Calculated properties

- polar orthorhombic (Pca21) Hf0.5Zr0.5O2 with Zn on 3.12% of the cation sites and compensating vacancies on 1.56% of the O sites, (001) film at +2% biaxial strain, one quasi-random Zr16Hf15ZnO63 cell, uniform polarization reversal with the polar and spacer layers swapping roles: LDA (remark: the same calculation in r2SCAN+rVV10 missed its lab check; real films switch at far lower fields) intrinsic E_c from the steepest slope of the path (forward) 22.5 MV/cm, intrinsic switching field from the maximum slope of the energy path, backward 22.3 MV/cm
- wurtzite ZnS with Cd on 16.7% of the cation sites, stress-free, one quasi-random Zn40Cd8S48 cell, uniform polarization reversal through the layered hexagonal structure: PBEsol (remark: the same calculation in r2SCAN+rVV10 missed its lab check; real films switch at far lower fields) intrinsic E_c from the steepest slope of the path (forward) 36.6 MV/cm, intrinsic switching field from the maximum slope of the energy path, backward 36.6 MV/cm
- polar orthorhombic Hf₀.₅Zr₀.₅O₂ (space group Pca2₁), Hf₁₆Zr₁₆O₆₄ SQS (one configuration), (101) film strained biaxially by +1%, collective polarization reversal, anions crossing the cation planes, Pbcm-mediated: r2SCAN (remark: the same calculation in r2SCAN+rVV10 missed its lab check; real films switch at far lower fields) intrinsic E_c from the steepest slope of the path (forward) 17.6 MV/cm, intrinsic switching field from the maximum slope of the energy path, backward 17.5 MV/cm
- S-for-anion substituted Pca21 Hf₀.₅Zr₀.₅O₂, 6.25% of the anion sites, stress-free cell, one SQS of composition Hf₁₆Zr₁₆O₆₀S₄, uniform +P to -P reversal, polar ↔ spacer layers: r2SCAN (remark: the same calculation in r2SCAN+rVV10 missed its lab check; real films switch at far lower fields) intrinsic E_c from the steepest slope of the path (forward) 17.0 MV/cm, intrinsic switching field from the maximum slope of the energy path, backward 7.8 MV/cm
- Sc-substituted polar orthorhombic ZrO₂ with Sc on 6.25% of cation sites, having compensating vacancies on 1.56% and uncompensated vacancies on 3.12% of its O sites, stress-free cell, one SQS of composition Zr₃₀Sc₂O₆₁, uniform +P to -P reversal, polar ↔ spacer layers: PBEsol (remark: the same calculation in r2SCAN+rVV10 missed its lab check; real films switch at far lower fields) intrinsic E_c from the steepest slope of the path (forward) 7.7 MV/cm, intrinsic switching field from the maximum slope of the energy path, backward 5.1 MV/cm
- polar orthorhombic (Pca21) HfO2 with Y on 12.5% of the cation sites and compensating vacancies on 3.12% of the O sites, (111) film at -2% biaxial strain, one quasi-random Hf28Y4O62 cell, uniform polarization reversal with oxygen crossing the cation planes, through Pbcm: PBEsol (remark: the same calculation in r2SCAN+rVV10 missed its lab check; real films switch at far lower fields) intrinsic E_c from the steepest slope of the path (forward) 19.5 MV/cm, intrinsic switching field from the maximum slope of the energy path, backward 25.6 MV/cm